DFT results

Q: What does hybrid DFT (HSE06) give for Cd1 O8 S2 Sr1 in P-3m1?
A: The ρ is 3.707 g/cm^3, the mean distance to the closest neighbouring atom is 1.637 Å, the cell length a is 5.234 Å, the unit cell dimension c is 7.402 Å and the mean distance between the cadmium site and the 6 closest atoms is 2.273 Å.